Computed values

Compound	Symmetry	System	Method	Result
Ag$_2$Y (100) surface	I4/mmm	3.6 Å film	PW91	calculated band gap E$_g$ 0.00 eV
AgThPO	-	(100)-oriented film, about 8 Å thick (on the ordered crystal's own axes)	r²SCAN+SOC	calculated minimum direct energy gap 0.181 eV
P$_2$Te$_3$ (010) surface	Pnma	5.8 Å film	PBE	mean distance to the closest neighbouring atom 2.536 angstrom; film thickness measured between the outermost atomic centers 5.465 angstrom; smallest interatomic separation 2.494 angstrom
ordered CuAl$_{0.5}$Ga$_{0.5}$S$_2$	P$\bar{3}$m1	neutral Al vacancy, 32-atom cell	PBE	average outward displacement of the defect's nearest neighbors 0.083 angstrom; maximum host-atom displacement 0.409 angstrom